Computed values

silicon and cerium co-doped HfO2, monoclinic P21/c polymorph, 3.12% and 3.12% of cation sites respectively, stress-free, one quasi-random Hf30SiCeO64 cell; r²SCAN+rVV10; mean static dielectric constant at fixed strain: 17.7; smallest principal component of the clamped static dielectric tensor: 15.0; middle principal static relative permittivity at fixed strain: 17.9; largest principal static relative permittivity ε^S: 20.3
an O dangling bond (backed by one Al and one H) near the interface of amorphous Al2O3 on monolayer WSe2, 0.9 Å into the amorphous Al2O3 from interface 2, total charge 0, reaction: O-H + H′2 → O-H′ + HH′; r²SCAN+rVV10 (remark: one path at one site in one model; an end point may not be fully relaxed; only H's modes are counted; not checked against measurements); change in forward barrier height due to zero-point energy, for hydrogen: -0.097 eV; zero-point vibrational energy (ZPVE) correction to the forward barrier height, deuterium case: -0.069 eV; zero-point vibrational energy correction to the reverse activation barrier, ordinary hydrogen (¹H): -0.097 eV; zero-point vibrational energy correction to the reverse activation barrier, deuterium isotope: -0.069 eV; ΔE_ZPE (reaction, H): 0.000 eV; zero-point energy contribution to ΔE of reaction, with deuterium: 0.000 eV